We ran transition-state theory on ωB97M-V//r2SCAN+rVV10 on the reaction Mo(C6H6)(C6H6·H)* + H2 → MoH(C6H6)* + C6H6·H2 on amorphous SiO2 with 4.1 OH per nm², carrying the product of O-H* + Mo(C6H6)2 → O-Mo(C6H6)(C6H6·H)* (1.45 nm² supercell, gas pressure 10 Pa) (remark: not checked against measurements; a lower path may exist; one patch of a glass that a learned potential made; the precursor's own reaction is doubtful; the saddle covers only part of the step; the slab has a lower form) and found that its log10 of the net rate per site in s⁻¹, ignoring competing reactions (150 °C) is -9.5, its log10 of the net rate per site in s⁻¹, ignoring competing reactions (250 °C) is -6.5, its log10 of the net rate per site in s⁻¹, ignoring competing reactions (350 °C) is -4.9 and its log10 of the net rate per site in s⁻¹, ignoring competing reactions (450 °C) is -3.8.